Computed values

TiN(100) surface without adsorbates, one impact of a neutral 25 eV F atom, incident along the normal, aimed at a point 0.1 Å from the highest Ti atom, on a line that passes 0.10 Å from Ti 0.2 Å below the top and 0.10 Å from N 2.2 Å below the top, slab at 0 K by r²SCAN molecular dynamics (remark: one trajectory, not a mean) → residual kinetic energy of the retained atoms when the run ends at 180 fs 6.69 eV, change in potential energy ΔU at the end of the trajectory, t = 180 fs 7.94 eV, energy transferred to the surrounding solid, modelled by damping, over the full 180 fs trajectory 3.89 eV
tungsten disilicide (WSi2) [I4/mmm], interstitial carbon by PBEsol (remark: not checked against measurements) → formation energy above that of the most favorable C site, at the Si-rich extreme where the formation energy of a native defect falls to zero 1.67 eV
initially bare W(110), after adding 14.2 F per nm², one impact of a neutral 15 eV Ar atom, incident along the normal, aimed at a point 0.1 Å from the highest atom, which is F, on a line that passes 0.08 Å from F 1.6 Å above the top and 1.37 Å from W at the top, slab at 0 K, depths below the host's highest atom, negative above it by r²SCAN molecular dynamics (remark: one trajectory, not a mean) → E_kin,proj(t = 1.3 fs) 15.00 eV, E_kin,proj(t = 8.9 fs) 14.86 eV, E_kin,proj(t = 16.6 fs) 13.11 eV, E_kin,proj(t = 24.6 fs) 5.64 eV, E_kin,proj(t = 26.4 fs) 3.97 eV, E_kin,proj(t = 57.4 fs) 2.66 eV
the gas-phase protolysis SiH(CH3)3 + CH3SH → Si(CH3)3(SCH3) + H2 by r²SCAN-D4//ωB97X-D3(BJ) → molar reaction enthalpy ΔrH at T = 298 K -58.4 kJ/mol
Re_6 cluster on monolayer MoTe2, best structure from the search, no reaction with the substrate by rev-vdW-DF2 (remark: the same calculation in r2SCAN+rVV10 missed its lab check; an atom lies within the surface; includes the cost of raising sunken adatoms to the surface; rests on an intact structure that is metastable against reacting with the surface) → −E_form per atom of the adsorbed cluster, relative to isolated adatoms (positive = stable) 0.27 eV, ΔE for detaching one adatom to infinite separation on the surface 2.04 eV
indium zinc oxide (amorphous, 1 In per 3 Zn), In atom (bonded to 5 O; 3.36 Å from the defect) at an O vacancy (charge +2; the missing O was bonded to 2 In and 2 Zn; nearest metals Zn at 2.3 Å, Zn at 2.4 Å, In at 2.5 Å, In at 2.6 Å and Zn at 2.9 Å) by LAK on r²SCAN geometries (remark: such values missed their lab check, which had only other elements; a learned potential made the glass) → quadrupole coupling constant C_Q of ¹¹⁵In 176 MHz
amorphous In-Ga-Zn-O (In:Ga:Zn = 3:2:1), O atom (neighbours Ga at 1.85 Å (which has 4 O), Zn at 1.95 Å (4 O), In at 2.23 Å (5 O); 2.53 Å from the defect) at interstitial H (charge -1; as H on metal; nearest metals In at 1.8 Å, Zn at 2.1 Å, Ga at 2.7 Å, Zn at 3.1 Å and Ga at 3.5 Å) by LAK ΔSCF on r²SCAN geometries (remark: not checked against measurements; a learned potential made the glass; usually not the lowest form at this charge; without the cell's charged background, about 0.2 eV higher per unit of positive charge) → core-electron binding energy shift ΔCEBE of O 1s from the O mean in the defect-free film -0.37 eV
zinc-blende gallium phosphide, cadmium-cadmium pair (Cd(Ga)–Cd(Ga)), charge -1, spin 1/2, about C2v symmetry, nucleus: P with 3 Ga at 2.33 to 2.35 Å and 1 Cd at 2.53 Å, 3.92 Å from the atom with the most spin, mean of 2 alike by PBEsol on HSE06 geometries (remark: the isotropic part lacks core polarization; in a test radical the isotropic part was over 25% off the all-electron value) → ³¹P Fermi contact hyperfine constant 57.1 MHz, dipolar ³¹P hyperfine coupling T (A∥ = A_iso + 2T) 39.6 MHz
Si(CH3)2/Pt(111) adsorption system by r²SCAN+rVV10//rev-vdW-DF2 (remark: the same calculation in rev-vdW-DF2 missed its lab check) → formation energy taking CH4(g), SiH4(g) and H2(g) as reference states -1.91 eV
amorphous In-Ga-Zn-O (In:Ga:Zn = 1:4:1), O atom (bonded to 3 Ga; 2.91 Å from the defect) at an O vacancy with one H 2.5 Å away (charge +1; as H on metal; the missing O was bonded to 3 Ga; the metals nearest to the vacant site are Ga at 1.8 Å, Ga at 2.2 Å, Ga at 2.3 Å, Zn at 2.8 Å and Ga at 3.1 Å) by HSE06 on r²SCAN geometries (remark: such values missed their lab check; a learned potential made the glass) → ¹⁷O quadrupolar coupling constant C_Q 5.59 MHz
alpha-quartz silica [P3_221], lithium-hafnium pair (Li(i)–Hf(Si)), q = +1 by r2SCAN → mean QTAIM charge q(O) of 2 atoms 1.4 Å from the centre of the defect -1.47 e, mean QTAIM charge q(Si) of 2 atoms 2.8 Å from the centre of the defect 3.22 e, mean QTAIM charge q(O) of 2 atoms 2.9 Å from the centre of the defect -1.42 e, mean QTAIM charge q(O) of 2 atoms 3.2 Å from the centre of the defect -1.63 e, mean QTAIM charge q(O) of 2 atoms 3.6 Å from the centre of the defect -1.62 e, Q_Si (Bader, single atom at r = 3.8 Å from the defect centre) 3.22 e
the gas-phase insertion SiBr4 + SiF2 → SiBr3SiBrF2 by transition-state theory with Eckart tunneling on PW6B95-D3(BJ)//ωB97X-D3(BJ) (remark: the same calculation in ωB97M-V missed its lab check on rates; may be far slower at low pressure) → log10(k∞/cm³ molecule⁻¹ s⁻¹) at 100 °C -21.6, log10(k∞/cm³ molecule⁻¹ s⁻¹) at 200 °C -20.1, log10(k∞/cm³ molecule⁻¹ s⁻¹) at 300 °C -19.1, log10(k∞/cm³ molecule⁻¹ s⁻¹) at 400 °C -18.3
amorphous In-Ga-Zn-O (In:Ga:Zn = 1:1:4), O atom (neighbours Ga at 1.96 Å (which has 4 O), Zn at 1.97 Å (4 O), Zn at 2.14 Å (4 O), Zn at 2.14 Å (4 O); 1.78 Å from the defect) at an O vacancy (charge +2; the missing O was bonded to 1 Ga and 3 Zn; nearest metals Ga at 1.8 Å, Zn at 2.0 Å, Zn at 2.3 Å, Zn at 2.5 Å and Ga at 2.9 Å) by r²SCAN with a full core hole (remark: such values missed their lab check; a learned potential made the glass) → ΔE_onset (O K-edge XAS, relative to the same atom without the defect) 0.19 eV, O K-edge XAS centroid shift vs. the same atom in the defect-free structure -0.38 eV
product complex of the gas-phase protolysis MgCp2 + HI → MgCpI + CpH, spin singlet by r²SCAN-D4//ωB97X-D3(BJ) (remark: not checked against measurements) → ΔH(298 K) relative to separated reactants -78.3 kJ/mol
thermal ALD of Cu on the (111) face of Cu from [Cu(iPr-amd)]2 (first half-cycle) and O3 (second half-cycle), doses: 10 Pa for 2 s then 100 Pa for 10 s, with 5 s purges, iPr-amd: N,N'-diisopropylacetamidinate by a mean-field microkinetic model on rev-vdW-DF2 (worse than guessing on published processes) (remark: this model missed its lab check; the growth of metal is probably false, as such processes give oxides; the precursor already loosens a ligand as it lands; the model has no sink for the precursor's carbon, so any that stays limits growth; saturation is unsure, as dense layers rebuild the surface; unlimited, CVD-like growth from an endless supply of gas, with solid C favoured) → net number of Cu atoms deposited per unit area per cycle at 300 °C 2900 atoms/nm², net number of Cu atoms deposited per unit area per cycle at 400 °C 15000 atoms/nm²
tantalum hemicarbide (Ta2C) [P-3m1], diffusion of interstitial germanium by r2SCAN (remark: not checked against measurements) → Em in the (001) plane 3.42 eV, Em (3D), upper bound 4.66 eV, solution energy at the highest saddle point, relative to bulk Ge 8.44 eV, energy cost of the true interstitial over the most stable form, where it replaces a host atom on its site 0.32 eV, diffusion barrier between interstitial sites, excluding paths that rest on a host atom's site 3.11 eV